Task: estimate the HSE06 result for ordered Hf<sub>0.5</sub>Ti<sub>0.5</sub>Ni<sub>3</sub> [P-6m2, no. 187].
Answer: elastic constant C<sub>44</sub> 58.34 GPa, Voigt-Reuss-Hill Poisson ratio ν<sub>VRH</sub> 0.318, longitudinal wave speed c<sub>L</sub> in a polycrystal 5.594 km s⁻¹, polycrystalline transverse sound velocity 2.892 km s⁻¹ and θ<sub>D</sub>^el 421.2 K

Q: What does SevenNet-0 (machine-learned potential) give for BeCa<sub>3</sub>N<sub>2</sub>O [P4/mmm, no. 123]?
A: The elastic constant C<sub>44</sub> is 22.76 GPa, the Voigt-Reuss-Hill Poisson ratio ν<sub>VRH</sub> is 0.308, the longitudinal wave speed c<sub>L</sub> in a polycrystal is 6.975 km s⁻¹, the polycrystalline transverse sound velocity is 3.677 km s⁻¹ and the θ<sub>D</sub>^el is 500.7 K.